First-principles data

r2SCAN run on Li2CoSn5 (I2_12_12_1) finished: V/N = 23.3 Å³ per atom